Calculated properties

Within mBJ, Pb$_4$SSe$_2$Te [Pmm2] (remark: doubtful) is found to have a mean electron mass of 0.23 m_e.

SiGe [Fmmm] (under 3 GPa pressure) was studied in DFT-PBEsol, where its lowest optical phonon at the zone centre (negative if imaginary) equals 93.92 cm⁻¹.

La$_5$NaS$_8$ (lanthanum sodium sulfide) [I$\bar{4}$] was studied in DFT-PBEsol, where its volume equals 22.8 Å³/atom.

intermetallic ZnLaYAl [F$\bar{4}$3m] was studied in DFT-PBEsol (remark: without LO-TO splitting), where its top optical phonon equals 222 cm-1.

Within DFT-PBEsol, Mo3IrRhAl3 [P3m1] (remark: without LO-TO splitting) is found to have a top optical phonon of 384 cm-1.

hexagonal Fe$_2$Ge was studied in DFT-r2SCAN, where its calculated band gap equals 0.00 eV.

Within DFT-PBEsol, hexagonal ZnS (-1.6% strain applied along the [11$\bar{2}$0] axis) is found to have a calculated band gap of 2.10 eV. Experimentally, unstrained ZnS (2H, P63mc) has a band gap of 3.91 eV (2 K, gap at Gamma).

Within HSEsol, Sr$_2$OS [R$\bar{3}$m] is found to have a volume of 21.3 Å³/atom.

SrAg4In [F-43m] was studied in PET-OMat-S (machine-learned potential), where its bulk modulus equals 55 GPa.

Bi$_3$S$_3$O$_2$ [I4/mmm] was studied in rVV10, where its energy of formation equals -0.88 eV/atom.

Within DFT-PBEsol, ZrO (zirconium oxide) [P$\bar{6}$2m] (lattice fixed to that of TiO) is found to have a resistivity times mean free path, ρλ (along c) of 60.59 10⁻¹⁶ Ω m².

Within DFT-PBEsol, intermetallic TiAg [Pmma] is found to have a lowest optical phonon at the zone centre (negative if imaginary) of 91.66 cm⁻¹.

Within DFT-r2SCAN, SnHgSeTe [P3m1] is found to have a volume of 34.8 Å³/atom.

Within DFT-r2SCAN, FrRb$_2$Ag$_3$As$_2$ (francium rubidium silver arsenide) [R$\bar{3}$m] (remark: without LO-TO splitting) is found to have a top optical phonon of 229 cm-1.

Within MACE-MPA-0 (machine-learned potential), LuYGe$_2$O$_7$ [C2] is found to have an energy of formation of -2.80 eV/atom.

ZrHf$_2$SSe$_5$ [Cm] was studied in optB88-vdW, where its volume equals 25.3 Å³/atom.